Simulation summary

## 2D PbS (monolayer, SnS prototype), nonpolar reference, fully relaxed
r2SCAN+rVV10 results
remark: not checked against measurements; it has no polar well
energy relative to the polar form: 0.00 meV per 4-atom cell

## SnS-type monolayer Pb2STe with Pb and S in the upper half and Pb and Te in the lower half, lowest form kept from a search in a 2×2 cell, on the polar form's lattice, space group Cmm2
r2SCAN+rVV10 results
remark: not checked against measurements; only roughly relaxed, and may have returned to the polar or another known form
energy relative to the polar form: -6.00 meV per 4-atom cell
magnitude of the electrostatic potential step across it: 0.23 V
thickness between its outer atomic planes: 3.00 Å

## SnS-type PbSnSSe monolayer with Sn and S on top and Pb and Se on the bottom, polar distortion turned 90° onto the zigzag axis, polar-phase cell
r2SCAN+rVV10 results
remark: not checked against measurements
energy relative to the polar form: 63.63 meV per 4-atom cell